Q: What does r2SCAN+SOC give for La2RhSe in R-3m?
A: The calculated band gap is 0.00 eV.

Q: What does LDA give for As2Sb4Se3 in C2/m, no. 12?
A: The calculated band gap is 0.00 eV.

Task: estimate the HSE06 result for Co3Fe5Ta8V8 in P422, no. 89.
Answer: calculated band gap 0.00 eV

Q: What does HSE06 give for HfMn2S8Zr2 in C2/m, no. 12?
A: The calculated band gap is 1.30 eV.

Q: What does WC give for the (010) surface of AgAl3 in Pmmn (8.0 Å film)?
A: The calculated band gap is 0.00 eV.

Task: estimate the PBEsol result for BaPd2GeAs in I4/mmm.
Answer: calculated band gap 0.00 eV

Task: estimate the r2SCAN result for CuRh in I4_1/amd, no. 141.
Answer: calculated band gap 0.00 eV

Task: estimate the r2SCAN result for AsHf(001) in Cmcm, no. 63 (film 4.4 angstroms in thickness).
Answer: calculated band gap 0.00 eV

Task: estimate the HSE12 result for Pb2Sn2S2TeSe in C2/m (remark: doubtful: the cells may differ in a second way, such as a distortion that only some of them made, so their differences needn't come from the stated change).
Answer: calculated band gap 0.40 eV

Q: What does r2SCAN give for CoNi4RhSi6 in I4/mmm, no. 139?
A: The calculated band gap is 0.00 eV.

Q: What does HSE06 give for MgPdY in Pnma, no. 62?
A: The calculated band gap is 0.00 eV.

Task: estimate the BLYP result for the (100) surface of BaPtAuBi2 in P21/m (10.0 Å film).
Answer: calculated band gap 0.00 eV

Q: What does HSE06 give for LaSc5Zn4(110) in P4/mmm, no. 123 (film 9.4 angstroms in thickness)?
A: The calculated band gap is 0.00 eV.

Task: estimate the PBEsol result for Ga3Pd2RhSc3(10-10) in P-62m, no. 189 (film 19.0 angstroms in thickness).
Answer: calculated band gap 0.00 eV

Task: estimate the HSE06 result for the (11-20) surface of ScAgTe2 in P-3m1 (10.4 Å film).
Answer: calculated band gap 1.43 eV

Task: estimate the HSE06 result for N2Y3(11-20) in R-3m, no. 166 (film 5.2 angstroms in thickness).
Answer: calculated band gap 0.00 eV

Task: estimate the HISS result for CHfN3Zr3(110) in P4mm, no. 99 (film 4.6 angstroms in thickness).
Answer: calculated band gap 0.00 eV

Task: estimate the HSE06 result for AlCaGaZn2(100) in I-4m2, no. 119 (film 8.1 angstroms in thickness).
Answer: calculated band gap 0.00 eV

Q: What does HSE06 give for O2RbSb(001) in C2/c, no. 15 (film 4.7 angstroms in thickness)?
A: The calculated band gap is 3.62 eV.

Task: estimate the PBEsol+SOC result for CoNiRu2(11-20) in P-6m2, no. 187 (film 3.9 angstroms in thickness).
Answer: calculated band gap 0.00 eV

Q: What does HSE06 give for fluorite protactinium dioxide(110) (film 7.6 angstroms in thickness)?
A: The calculated band gap is 0.00 eV.

Task: estimate the r2SCAN+SOC result for MoTaV(100) in P4/nmm, no. 129 (film 7.8 angstroms in thickness).
Answer: calculated band gap 0.00 eV

Q: What does HSE06 give for Co4Nb5PtRu2 in Imm2, no. 44?
A: The calculated band gap is 0.00 eV.

Task: estimate the BLYP result for Rh2Ru(11-20) in P-3m1, no. 164 (film 6.7 angstroms in thickness).
Answer: calculated band gap 0.00 eV